Calculated properties

When Fm-3m PtIn2(110) on Pbca ZnAs(010) is calculated with r2SCAN+rVV10, the shortest nearest-neighbor distance across the interface is 2.51 Å and the interfacial dipole shift is -0.17 eV.

When a film of AlB2-type ThNi2(10-10) on trirutile zinc antimonate (101) is calculated with r2SCAN+rVV10, the shortest nearest-neighbor distance across the interface is 1.96 Å and the interfacial dipole shift is -2.47 eV.

We ran r2SCAN+rVV10 on Pnma IrSi(010) on Cmc21 BaZnF4(010) and found that its shortest nearest-neighbor distance across the interface is 1.76 Å and its interfacial dipole shift is 1.93 eV.

We ran r2SCAN+rVV10 on P4/mmm MnIr(112) on Pnma GdGaO3(100) and found that its shortest nearest-neighbor distance across the interface is 1.84 Å and its interfacial dipole shift is -0.34 eV.